Computed values

Crystal  Symmetry  Case  Functional  Vacuum work function [eV]
SrNi2Ge2  I4/mmm  (101) surface, 3.8 Å film  DFT-PBEsol  4.46